Simulation summary

Crystal & System & Functional & Remark & V_2 − V_1 (mean electrostatic potential at each layer's atoms, layers numbered from the bottom) [mV] & V_3 − V_2 (mean electrostatic potential at each layer's atoms, layers numbered from the bottom) [mV] & V_4 − V_3 (mean electrostatic potential at each layer's atoms, layers numbered from the bottom) [mV] & V_5 − V_4 (mean electrostatic potential at each layer's atoms, layers numbered from the bottom) [mV] \\
\hline
a 5-layer stack of MoS2 in AbA CaC BcB CaC AcA stacking & sites lettered from the bottom, anions in capitals & HSE06 on r2SCAN+rVV10 geometries & not checked against measurements & 57.1 & 51.2 & -51.4 & -7.5 \\